{"formula": "MgAl2Se4", "sg": "P-42m", "xc": "DFT (LDA)", "elastic constant C33 [GPa]": 56.22, "elastic constant C44 [GPa]": 24.05, "Poisson's ratio (Hill average)": 0.301, "longitudinal speed of sound in a polycrystal [km/s]": 4.290, "transverse speed of sound in a polycrystal [km/s]": 2.289, "elastic Debye temperature [K]": 264.0}
{"formula": "Zr4ZnSn", "sg": "I422, #97", "xc": "DFT (PBEsol)", "elastic constant C33 [GPa]": 163.3, "elastic constant C44 [GPa]": 75.23, "Drude plasma energy (mean over directions) [eV]": 3.143, "Drude plasma energy (in the basal plane) [eV]": 2.530, "Drude plasma energy (along c) [eV]": 4.103, "resistivity times mean free path, ρλ (mean over directions) [10⁻¹⁶ Ω m²]": 15.70}
{"formula": "FrK2F3", "sg": "P-3m1, #164", "xc": "hybrid DFT (HSE06)", "elastic constant C33 [GPa]": 41.58, "elastic constant C44 [GPa]": 16.25, "Poisson's ratio (Hill average)": 0.274, "longitudinal speed of sound in a polycrystal [km/s]": 3.236, "transverse speed of sound in a polycrystal [km/s]": 1.806, "elastic Debye temperature [K]": 211.5}
{"formula": "ZrPtGa", "sg": "P63/mmc", "xc": "DFT (PBEsol)", "elastic constant C33 [GPa]": 188.8, "elastic constant C44 [GPa]": 51.24, "Poisson's ratio (Hill average)": 0.322, "longitudinal speed of sound in a polycrystal [km/s]": 4.647, "transverse speed of sound in a polycrystal [km/s]": 2.379, "elastic Debye temperature [K]": 310.4}
{"formula": "SrYAl4", "sg": "I-4m2, #119", "xc": "DFT (PBEsol)", "elastic constant C33 [GPa]": 132.2, "elastic constant C44 [GPa]": 38.13, "Poisson's ratio (Hill average)": 0.267, "longitudinal speed of sound in a polycrystal [km/s]": 5.564, "transverse speed of sound in a polycrystal [km/s]": 3.139, "elastic Debye temperature [K]": 359.8}
{"formula": "Mg3Ir2RuIn3", "sg": "P-62m, #189", "xc": "DFT (PBEsol)", "elastic constant C33 [GPa]": 142.2, "elastic constant C44 [GPa]": 25.42, "Poisson's ratio (Hill average)": 0.364, "longitudinal speed of sound in a polycrystal [km/s]": 4.170, "transverse speed of sound in a polycrystal [km/s]": 1.928, "elastic Debye temperature [K]": 250.2}
{"formula": "ZrO2", "sg": "P42/nmc", "case": "at 20 GPa", "xc": "DFT (PBEsol)", "elastic constant C33 [GPa]": 495.6, "elastic constant C44 [GPa]": 73.36, "Poisson's ratio (Hill average)": 0.320, "longitudinal speed of sound in a polycrystal [km/s]": 8.162, "transverse speed of sound in a polycrystal [km/s]": 4.197, "elastic Debye temperature [K]": 645.5, "lab value": "ZrO2 (P42/nmc) at ambient pressure: Poisson's ratio = 0.31 (298 K, partially stabilised with 3 mol% Y2O3); ZrO2 (phase not stated) at ambient pressure: longitudinal speed of sound = 7020 m/s, or 7.02 km/s (ceramic, sample density 5.70 g/cm3), transverse speed of sound = 3660 m/s (ceramic, sample density 5.70 g/cm3)"}
{"formula": "TiMoVCrC2", "sg": "P4mm, #99", "xc": "DFT (PBEsol)", "elastic constant C33 [GPa]": 487.5, "elastic constant C44 [GPa]": 134.1, "Poisson's ratio (Hill average)": 0.246, "longitudinal speed of sound in a polycrystal [km/s]": 8.380, "transverse speed of sound in a polycrystal [km/s]": 4.862, "elastic Debye temperature [K]": 724.2}
{"formula": "AlSi2HS", "sg": "P3m1, #156", "xc": "rev-vdW-DF2", "elastic constant C33 [GPa]": 24.60, "elastic constant C44 [GPa]": 12.18, "Poisson's ratio (Hill average)": 0.213}
{"formula": "MgYCu2Si2", "sg": "P-3m1", "xc": "DFT (PBEsol)", "elastic constant C33 [GPa]": 130.9, "elastic constant C44 [GPa]": 63.99, "Drude plasma energy (mean over directions) [eV]": 4.916, "Drude plasma energy (in the basal plane) [eV]": 4.698, "Drude plasma energy (along c) [eV]": 5.326, "resistivity times mean free path, ρλ (mean over directions) [10⁻¹⁶ Ω m²]": 13.88}
{"formula": "ScMo2Si2", "sg": "P4/mbm", "xc": "DFT (PBEsol)", "elastic constant C33 [GPa]": 337.4, "elastic constant C44 [GPa]": 113.9, "Poisson's ratio (Hill average)": 0.266, "longitudinal speed of sound in a polycrystal [km/s]": 7.047, "transverse speed of sound in a polycrystal [km/s]": 3.979, "elastic Debye temperature [K]": 534.1}
{"formula": "MgNiP", "sg": "P4/nmm, #129", "xc": "hybrid DFT (HSE06)", "elastic constant C33 [GPa]": 212.1, "elastic constant C44 [GPa]": 62.03, "Poisson's ratio (Hill average)": 0.284, "longitudinal speed of sound in a polycrystal [km/s]": 6.567, "transverse speed of sound in a polycrystal [km/s]": 3.610, "elastic Debye temperature [K]": 497.4}